DFT results

Al8Si15As9 (P-4m2), temperature: 300
functional: r2SCAN
4ph scattering rate Γ_4ph normalised by the total rate for heat-carrying modes at 300 K (BTE with r2SCAN force constants): 11.0 %
thermal-conductivity-weighted median phonon mean free path at 300 K from r2SCAN BTE calculations: 160.9 nm

Cu2CdSiTeSe3 (Cm)
functional: an independent-particle absorption spectrum (r2SCAN+rVV10, shifted to HSE06's gap)
calculated offset of the absorption edge above E_g: 0.06 eV
double refraction for 589 nm light: 0.122
refractive index at 589 nm: 3.18

SnBrF (Pna21), (120)-oriented surface
functional: r2SCAN
remark: perhaps lowered by a distortion
surface energy γ: 0.2 J m⁻²

K2Nd3Te2Se2S (R3m)
functional: r2SCAN+rVV10
remark: 4f moments left out
net spin moment: 0.0 μ_B/atom